Computed values

When neutral lithium on the niobium site in Li$_2$NbBiO$_6$ (R3) (40-atom cell) is calculated with TPSS, the total spin moment per cell is 4 μB and the highest spin moment of any atom is 0.567 μB.
We ran PBEsol on the neutral chlorine vacancy (site 1 of 3) in CsMnCl$_3$ (R3m) (30-atom cell) and found that its total spin moment per cell is 9 μB and its highest spin moment of any atom is 4.329 μB.